Calculated properties

With ωB97M-V/C-PCM//B3LYP-D4, we obtain for the aqueous-phase hydrolysis of the Al-Sb linkage by H₃O⁺ in the Al(OH)₂(H₂O)-SbH₂ cluster representing AlSb (hydrolysis in 1 M etchant with 3 extra explicit solvent waters) (remark: this method missed its lab check; the metal has fewer neighbors than in many solids, so may react far more easily than its film; the metal may hold too few waters; ωB97M-V's barriers on metals are below measured ones) a Gibbs energy barrier at 25 °C (largest rise from the reactants or any minimum reached first) of 29.1 kJ/mol and a log10 of the Eyring rate per bond in s⁻¹ (25 °C, 1 mol/L of etchant) of 7.7.
Calculations on Si-C cleavage by HF₂⁻(aq) in Si(OH)₃-CH₂Si(OH)₃ (cluster model for SiC or SiCO) (associative attack at 1 molar etchant, with 3 more water molecules included explicitly) with ωB97M-V/C-PCM//B3LYP-D4 (remark: this method missed its lab check) yield a Gibbs energy barrier at 25 °C (largest rise from the reactants or any minimum reached first) of 139.1 kJ/mol and a log10 of the Eyring rate per bond in s⁻¹ (25 °C, 1 mol/L of etchant) of -11.6.
With PBE0-D3(BJ)/SMD//B3LYP-D4, we obtain for the aqueous cleavage of the Si-Si bond of Si(SiH3)2F-SiH3 (a cluster model of silicon) by water (helped by NH3) (3 further explicit waters, etchant at 1 mol/L, an alternative to the lowest path found, associative path) (remark: this method missed its lab check) a Gibbs energy barrier at 25 °C (largest rise from the reactants or any minimum reached first) of 59.4 kJ/mol.
Calculations on hydrolysis of the Si–N bond in the silicon nitride cluster model Si(NH₂)₂(OH)-NHSiH₃ by water in aqueous solution (4 additional explicit water molecules, pure water, associative mechanism) with ωB97M-V/C-PCM//B3LYP-D4 (remark: this method missed its lab check; ωB97M-V's Si-N barriers are far below those from measured etch rates) yield a Gibbs energy barrier at 25 °C (largest rise from the reactants or any minimum reached first) of 71.6 kJ/mol and a log10 of the Eyring rate per bond in s⁻¹ (25 °C, in pure water) of 0.3.
Calculations on HF₂⁻-mediated Si–O bond scission in aqueous SiF₃-OTi(OH)₃ (a molecular model of titanium silicate) (associative attack at 1 molar etchant, with 3 more water molecules included explicitly) with PBE0-D3(BJ)/SMD//B3LYP-D4 (remark: this method missed its lab check; the metal has fewer neighbors than in many solids, so may react far more easily than its film; the metal may hold too few waters; forms with a further bridge, which can be much lower, were left out) yield a Gibbs energy barrier at 25 °C (largest rise from the reactants or any minimum reached first) of 47.5 kJ/mol and a log10 of the Eyring rate per bond in s⁻¹ (25 °C, 1 mol/L of etchant) of 4.5.
Calculations on the aqueous cleavage of the B-O bond of B(OH)2-OSi(OH)3 (a cluster model of borosilicate glass) by F⁻ (1 further explicit water, etchant at 1 mol/L, an alternative to the lowest path found, associative path) with DLPNO-CCSD(T)/CBS//B3LYP-D4 plus ωB97M-V/SMD solvation (remark: this method missed its lab check; with so few waters the barrier may be far off) yield a Gibbs energy barrier at 25 °C (largest rise from the reactants or any minimum reached first) of 96.2 kJ/mol.
With r2SCAN-D4/SMD//B3LYP-D4, we obtain for the aqueous cleavage of the In-O bond of InCl2(H2O)-OIn(OH)2(H2O) (a cluster model of In2O3) by HF2⁻ (3 further explicit waters, etchant at 1 mol/L, a path on which the metal first binds the new group) (remark: this method missed its lab check; the metal has fewer neighbors than in many solids, so may react far more easily than its film; the metal may hold too few waters; ωB97M-V's barriers on metals are below measured ones; forms with a further bridge, which can be much lower, were left out) a Gibbs energy barrier at 25 °C (largest rise from the reactants or any minimum reached first) of 37.6 kJ/mol and a log10 of the Eyring rate per bond in s⁻¹ (25 °C, 1 mol/L of etchant) of 6.2.
Calculations on the aqueous cleavage of the Ga-Sb bond of Ga(OH)2(H2O)-SbH2 (a cluster model of GaSb) by HF (3 further explicit waters, etchant at 1 mol/L, an alternative to the lowest path found, a path on which the metal first binds the new group) with PBE0-D3(BJ)/SMD//B3LYP-D4 (remark: this method missed its lab check; the metal has fewer neighbors than in many solids, so may react far more easily than its film; the metal may hold too few waters; ωB97M-V's barriers on metals are below measured ones) yield a Gibbs energy barrier at 25 °C (largest rise from the reactants or any minimum reached first) of 101.6 kJ/mol.